Simulation summary

fluorinated ZnO(10-10) surface of wurtzite, 11.9 F per nm², surface Zn atom (bonded to 2 F and 2 O, and to O of the adsorbate; 1.0 Å below the adsorbate-free surface's top heavy atom) beside reacted hexafluoroacetylacetone (enol) (split into C5HF6O2 (on Zn) and H (on O)), coverage 0.75 per nm²; r²SCAN ΔSCF on r²SCAN+rVV10 geometries (remark: its lab check passed, but had no case like this; the surface is metastable, as it has a lower form; its calibration, in a metal, may not carry over; other products may be lower); EB(Zn 2p3/2) (adsorbate-free surface E_vac = 0, calibrated to one experimental line) 1028.29 eV
gas-phase oxidative addition Ru(chd)(CO)2 + HF → RuH(chd)F(CO)2, chd: 1,3-cyclohexadiene; ωB97X-D3(BJ); reaction entropy ΔSr (298 K, 1 bar) -127.2 J/(mol K); zero-point energy correction to the reaction enthalpy 2.2 kJ mol⁻¹
the reaction W(CH3)6* → W(CH3)5* + CH3* on Si-terminated tetragonal WSi2(112) precovered with 3.2 N(CH3)2 per nm², 1.24 nm² cell; r²SCAN+rVV10//rev-vdW-DF2 (remark: the same calculation in rev-vdW-DF2 missed its lab check on clean surfaces' barriers); Ea from the adsorbed reactant 0.36 eV; transition-state level on the energy profile, with the gas-phase reactant as zero -0.29 eV; change in apparent activation energy relative to the clean surface, both measured from the gas phase 0.26 eV
amorphous phase of InGaZnO4 (270 K/ps quench), O atom (bonded to 1 In, 1 Ga and 1 Zn; 3.08 Å from the defect) at interstitial H (charge +1; as a hydroxyl; nearest metals Zn at 2.3 Å, Zn at 2.5 Å, Ga at 2.7 Å, Ga at 3.0 Å and In at 3.0 Å); HSE06 on r²SCAN geometries (remark: such values missed their lab check; a learned potential made the glass); electric quadrupole coupling constant C_Q of the O-17 nucleus 4.57 MHz
Hf(NEtMe)4 adsorbed on Si0.5Ge0.5(100), with OH on each dimer's Si and H on its Ge, on alternate sides of the row, coverage 0.41 per nm², intact; r²SCAN+rVV10 (remark: one random arrangement of the alloy; at best metastable, as a reacted form is lower in r2SCAN+rVV10); net atoms-in-molecules (Bader) charge on the adsorbate 0.13 e; adsorbate-induced shift of the vacuum level -0.43 eV
bare (010) surface of NiSi (space group Pnma, b < a and b < c), surface Si atom (bonded to 4 Ni and Si, and to N of the adsorbate; 0.2 Å above the adsorbate-free surface's top heavy atom; one of 2 alike) beside intact adsorbed Zr(NEtMe)4, coverage 0.44 per nm²; PBEsol ΔSCF on r²SCAN+rVV10 geometries (remark: its lab check passed, but had no case like this; the thin slab distorts; the surface is metastable, as it has a lower form; partly dissociated, with a bond stretched by over 18%); Si 2p3/2 core-level binding energy relative to EF (calibrated against one experimental peak) 99.87 eV; Si 2p3/2 relative binding energy (substrate line set to zero) 0.11 eV
hexagonal La2O3 [P-3m1], Al on La's site next to a vacancy of O, charge -1, spin 1/2, on the O site with 4 La at a mean 2.39 Å, about Cs symmetry, nucleus: La with 7 O at 2.36 to 2.83 Å, 3.79 Å from the atom with the most spin, mean of 2 alike; PBEsol on HSE06 geometries (remark: hardly checked against measurements for such a metal; the orbital term is left out, and may be large; the isotropic part lacks core polarization); A_iso(¹³⁹La) -2.19 MHz; ¹³⁹La dipolar hyperfine term A_dip (A∥ = A_iso + 2A_dip) 1.95 MHz
gaseous B(NH2)(NHtBu)2, name: aminobis(tert-butylamino)borane; binary-encounter-Bethe (BEB) theory on G0W0 levels//ωB97X-D3(BJ) (remark: this method missed its lab check); maximum total electron-impact ionization cross section 33.7 Å²
alpha-quartz silica, Li_i–N_O pair, net spin 1 μB at charge -1 and 0 μB at charge -2, in a metastable form at charge -1; HISS (remark: one charge is never the lowest (negative U); the pair isn't bound at some charges; this method missed its lab check); (-/2-) level relative to the valence band maximum 7.70 eV; (-/2-) level's depth below the conduction band minimum 1.27 eV
amorphous MgSiO3 network, reaction Mg-O + NH3 → Mg-NH2 + H-O of one molecule with one Mg-O bond, at one 1.91 Å bond picked for a low transition state, with the attacked Mg bonded to 5 O, and the leaving O to 1 Si and 2 Mg at angles of 88° and 170° to the bond; r²SCAN on r²SCAN+rVV10 geometries (remark: barely checked against measurements; a learned potential made the glass; other bonds change too; probably about 0.2 eV too low, to judge by coupled cluster on molecules; the search is unsure in glasses with a metal; includes the molecule's move from another atom, where it may react more easily; the attacked bond doesn't fully break); ETS − E(lowest state of the molecule beside the bond) 1.21 eV
fragmentation of adsorbed Mo(CO)5 into Mo(CO)4 and CO adspecies on Si-terminated Mo5Si3(110); harmonic transition-state theory on rev-vdW-DF2 (remark: this method missed its lab check on barriers); 300 °C reverse rate constant per site at unit coverages, log10(k/s⁻¹) -0.4
antiferrodistortive strontium titanate, W_Ti center, charge +1, spin 1/2, about C1 symmetry, nucleus: O with 1 Ti at 1.96 Å, 1 W at 1.97 Å and 2 Sr at 2.72 to 2.81 Å, 1.97 Å from the atom with the most spin; r²SCAN on HSE06 geometries (remark: some of the distortion may be the host's own; in a test radical the isotropic part was over 25% off the all-electron value); ¹⁷O isotropic hyperfine coupling constant 1.76 MHz; anisotropic ¹⁷O hyperfine coupling constant b (A∥ = a + 2b) -1.13 MHz
monoclinic ordered Sc0.125Al0.875N [Cm, no. 8], Er_Sc center, an ordered alloy; DD-RSH-CAM; PL band width W(300 K) for electron capture by the +1 state 0.61 eV
aluminum nitride, Tc_Al center, net spin 2 μB at charge +2 and 1 μB at charge +1; r²SCAN (remark: such energies were too low in their lab check); vertical optical emission energy, conduction band to defect, charge +2 before capture 2.73 eV; vertical photoionization energy for electron emission from charge state +1 4.06 eV; vertical PL energy, valence band hole captured by the defect at q = +1 0.85 eV; vertical optical ionization energy, hole to the valence band, initial charge state +2 2.17 eV
NbOI2-structured monolayer TaOBr2, relaxed from a polar start; r²SCAN+rVV10 (remark: not checked against measurements; it has no polar well); valence band maximum relative to the vacuum above (at X) -5.679 eV; CB edge position (Y point) vs. top vacuum level -4.478 eV
NH2-covered Al-terminated Ni2Al3(10-11), 1.21 nm² cell; rev-vdW-DF2 (remark: the surface itself rearranges); surface work function at 10.8 adsorbates/nm² 2.48 eV; mean Bader partial charge summed over each adsorbate, at 10.8 adsorbates per square nanometer -0.86 e; surface work function at 11.6 adsorbates/nm² 2.43 eV; mean Bader partial charge summed over each adsorbate, at 11.6 adsorbates per square nanometer -0.86 e; surface work function at 13.2 adsorbates/nm² 2.63 eV; mean Bader partial charge summed over each adsorbate, at 13.2 adsorbates per square nanometer -0.85 e
Ge(100)-(2×1), with one F on each dimer atom, etch step (*Ge)2GeF2 + Cl(g) → (*Ge)GeClF2 + *Ge• (Cl• breaking the Ge-Ge back bond; once the site has reacted with 1 F2), 1.28 nm² cell; r²SCAN+rVV10 (remark: not checked against measurements; its electronic state is in doubt; without the halogen atom's spin-orbit coupling); reaction energy from the separated reactants to the product -1.78 eV
monoclinic hafnium oxide, Zr_Hf–S_O pair, charge -1, spin 1/2, on the O site with 3 Hf at a mean 2.08 Å, about C1 symmetry, nucleus: O with 3 Hf at 2.13 to 2.25 Å and 1 Zr at 2.18 Å, 2.18 Å from the atom with the most spin; HSE; oxygen-17 hyperfine interaction tensor eigenvalue closest to zero 6.10 MHz; ¹⁷O HFC principal value Aii (second largest in magnitude) 8.65 MHz; ¹⁷O principal hyperfine coupling constant (largest in magnitude) -11.2 MHz; core spin-polarisation contribution to A_iso(¹⁷O) 2.86 MHz
amorphous form of In2O3, O atom (of a hydroxyl; neighbours In at 2.20 Å (which has 5 O), In at 2.27 Å (4 O), In at 2.27 Å (6 O); H at 1.028 Å; 1.03 Å from the defect) at interstitial H (charge -1; as a hydroxyl; nearest metals In at 2.5 Å, In at 2.6 Å, In at 2.8 Å, In at 2.9 Å and In at 3.3 Å); HSE06 ΔSCF on r²SCAN geometries (remark: a learned potential made the glass; it may ionize in a larger cell; metals trap two of the electrons, and in HSE06 such forms are almost never as stable as charge +1; without the cell's charged background, about 0.2 eV higher per unit of positive charge); oxygen 1s core-level binding energy minus its mean value in the film without defects 0.78 eV
ordered inverse spinel zinc orthostannate [P4_122, no. 91], Pt_Sn center; r²SCAN with HSE06 band edges (remark: the carriers may be the host's own; a charge may not be stable; such peaks were too low in GaN); vertical emission energy for radiative electron capture by the +1 state 1.72 eV
reaction Al(CH3)3* → Al(CH3)2* + CH3* on Al/Ni-terminated NiAl(110) precovered with 3.7 (Cp) per nm², 1.64 nm² cell; rev-vdW-DF2 (remark: this method puts whole depositions too far uphill; it may split as it lands; an adsorbed state may be short-lived); ΔE of reaction with adsorbates at infinite separation 0.32 eV
lithium and zirconium co-doped zinc blende GaN, 12.5 at.% Li and 25 at.% Zr on the cation sublattice, stress-free, one quasi-random Ga30Zr12Li6N48 cell; r²SCAN (remark: not checked against measurements); a lattice parameter 4.639 Å
Si on Ga's site with added H near the interface of Al2O3 on GaN(0001), 0.9 Å into the GaN from interface 1, the Ga face, (0001), of GaN against Al2O3; r²SCAN (remark: one site in one model; the passivant doesn't stay bonded at the defect; this method missed its lab check); O–H separation at charge state +2 0.979 Å; harmonic O-H stretching-mode wavenumber (q = +2) 3531 cm⁻¹; anharmonic O–H stretching frequency, charge state +2 3325 cm⁻¹; harmonic O-D stretching-mode wavenumber in the +2 charge state 2571 cm⁻¹; anharmonically corrected O-D stretch wavenumber for charge state +2 2462 cm⁻¹
the reaction SiH2Br2* → SiH2Br* + Br* on Si/Ti-terminated C54-TiSi2(131) (axes a < b < c); r²SCAN+rVV10//rev-vdW-DF2 (remark: the same calculation in rev-vdW-DF2 missed its lab check; an adsorbate has partly split; it probably has a faster way to split); Ea from the adsorbed reactant 0.06 eV